Crystal & System & Method & Remark & Initial-state O 1s core-level binding energy shift relative to the O average in the defect-free film [eV] & Initial-state chemical shift of the O 1s XPS binding energy from the same atom's defect-free value [eV] \\
\hline
amorphous InGaZnO4 (cooled at 270 K/ps) & O atom (bonded to 1 In and 2 Ga; 2.24 Å from the defect) at an O vacancy (charge 0; the missing O was bonded to 1 In, 2 Ga and 1 Zn; nearest metals In at 1.2 Å, Ga at 1.7 Å, Ga at 2.3 Å, Zn at 2.6 Å and In at 3.6 Å) & DFT (r2SCAN) & not checked against measurements; a learned potential made the glass; with the core hole its sign may differ & 0.33 & 0.43 \\